magnesium cadmium mercury selenide (MgCd2HgSe4) (P3m1, no. 156) by PBEsol (remark: doubtful: the gap is so narrow that the bands may be inverted) => CBM effective mass 0.04 m_e
yttrium scandium oxide (Y3ScO6) (R3, no. 146), ε_[0001] = -1.6%, uniaxial by PBEsol => CBM effective mass 0.65 m_e